crystal & symmetry & theory & result & expt. \\
\hline
Ca2PdC3 & P-3m1 & DFT-r2SCAN & ρ_calc 3.27 g/cm^3; formation energy ΔE_cp relative to the most competing phases 102 meV atom⁻¹; crystal binding energy relative to isolated atoms 5.44 eV per atom; DOS at E_F 0.28 per eV per atom & - \\
Zr3Ir & I-42m & r²SCAN+rVV10 & ρ_calc 9.40 g/cm^3; formation energy ΔE_cp relative to the most competing phases -3 meV atom⁻¹; crystal binding energy relative to isolated atoms 6.94 eV per atom; DOS at E_F 1.00 per eV per atom & - \\
MgSc2O4 & Pnma & DFT-r2SCAN & ρ_calc 3.88 g/cm^3; formation energy ΔE_cp relative to the most competing phases 167 meV atom⁻¹; crystal binding energy relative to isolated atoms 6.46 eV per atom & - \\
Cr2UO6 & P-31m & r²SCAN+U & ρ_calc 7.25 g/cm^3; formation energy ΔE_cp relative to the most competing phases -21 meV atom⁻¹ & Cr2UO6 (phase not stated): density 7.31 g/cm³ (calculated from X-ray cell, powder X-ray diffraction) \\
TiBe2B2 & P-3m1 & DFT-r2SCAN & ρ_calc 3.07 g/cm^3; formation energy ΔE_cp relative to the most competing phases 554 meV atom⁻¹; crystal binding energy relative to isolated atoms 5.05 eV per atom; DOS at E_F 0.38 per eV per atom & - \\
KTlSe & P4/nmm & DFT-r2SCAN & ρ_calc 5.38 g/cm^3; formation energy ΔE_cp relative to the most competing phases 71 meV atom⁻¹; crystal binding energy relative to isolated atoms 2.65 eV per atom & - \\
TiTa6W & R-3m & r²SCAN+rVV10 & ρ_calc 15.74 g/cm^3; formation energy ΔE_cp relative to the most competing phases 53 meV atom⁻¹; crystal binding energy relative to isolated atoms 7.90 eV per atom; DOS at E_F 1.23 per eV per atom & - \\
Na6SnSb & P3m1 & DFT-r2SCAN & ρ_calc 2.61 g/cm^3; formation energy ΔE_cp relative to the most competing phases 33 meV atom⁻¹; crystal binding energy relative to isolated atoms 1.90 eV per atom; DOS at E_F 0.43 per eV per atom & - \\
MgIn3 & Pm-3m & DFT-r2SCAN & ρ_calc 6.29 g/cm^3; formation energy ΔE_cp relative to the most competing phases 17 meV atom⁻¹; DOS at E_F 0.32 per eV per atom & - \\
Hf2Se & P6_3/mmc & DFT-r2SCAN & ρ_calc 11.56 g/cm^3; formation energy ΔE_cp relative to the most competing phases -43 meV atom⁻¹; crystal binding energy relative to isolated atoms 6.02 eV per atom; DOS at E_F 0.35 per eV per atom & - \\
ThUOs4 & F-43m & DFT-r2SCAN & ρ_calc 18.49 g/cm^3; formation energy ΔE_cp relative to the most competing phases 49 meV atom⁻¹; crystal binding energy relative to isolated atoms 7.49 eV per atom; DOS at E_F 0.98 per eV per atom & - \\
Hf2Ge2SbTe & P4mm & DFT-r2SCAN & ρ_calc 9.90 g/cm^3; formation energy ΔE_cp relative to the most competing phases 29 meV atom⁻¹; crystal binding energy relative to isolated atoms 4.83 eV per atom; DOS at E_F 0.31 per eV per atom & - \\